DFT results

r2SCAN predicts that interstitial N in zinc-blende GaAs (F-43m) (charge +1, Cs symmetry) (remark: the structure may be metastable in r2SCAN) has a defect bond length d_N-Ga from a single-k-point calculation in the 64-site supercell of 1.859 Å and a total spin magnetic moment of 0 μB.